Calculated properties

Calculations on an O atom (bonded to 4 In; 2.61 Å from the defect) at an O vacancy with one H 4.3 Å away (charge -1; as H on metal; the missing O was bonded to 2 In and 1 Ga; the metals nearest to the vacant site are In at 1.8 Å, In at 2.0 Å, In at 2.2 Å, In at 2.3 Å and In at 3.8 Å) in indium gallium oxide (amorphous, 2 In per 1 Ga) with HSE06 on r2SCAN geometries (remark: such values missed their lab check; a learned potential made the glass; it may ionize in a larger cell; metals trap two of the electrons, and in HSE06 such forms are almost never as stable as charge +1) yield a quadrupole coupling C_Q of ¹⁷O of 3.38 MHz.

With DFT-r2SCAN, we obtain for the boron–gallium complex (B_Al–Ga_Al) in aluminum nitride (AlN) (charge 0) (remark: such values missed their lab check) an initial-state N 1s binding-energy shift from the perfect crystal (one atom 1.0 Å from the defect's centre) of 0.61 eV, an initial-state N 1s binding-energy shift from the perfect crystal (one atom 2.1 Å from the defect's centre) of -0.01 eV, an initial-state N 1s binding-energy shift from the perfect crystal (mean over 2 atoms 2.3 Å from the defect's centre) of 0.38 eV, an initial-state N 1s binding-energy shift from the perfect crystal (one atom 3.0 Å from the defect's centre) of 0.28 eV and an initial-state N 1s binding-energy shift from the perfect crystal (mean over 2 atoms 3.1 Å from the defect's centre) of 0.18 eV.